DFT results

formula	case	theory	remark	result
polar orthorhombic (Pca21) ZrO2 with Ba on 6.25% of the cation sites and compensating vacancies on 3.12% of the O sites	(111) film at +2% biaxial strain, one quasi-random Zr30Ba2O62 cell	r2SCAN+rVV10	the polar phase is strongly distorted	Z*(Ba), mean 2.82 e; Z*(Zr), mean 5.34 e; Z*(O), mean -2.67 e
tetragonal (P42/nmc) phase of Hf₀.₅Zr₀.₅O₂ doped with Ba on 3.12% of cation sites, with 1.56% of the O sites vacant for charge compensation	εxx = εyy = +1% referred to the polar phase's (111) plane, this phase's own lowest-energy orientation, one SQS realization, Zr₁₆Hf₁₅BaO₆₃	r2SCAN+rVV10	the tetragonal cell is distorted, and is tetragonal only on average	Z*(Ba), mean 2.81 e; Z*(Hf), mean 5.27 e; Z*(Zr), mean 5.34 e; Z*(O), mean -2.66 e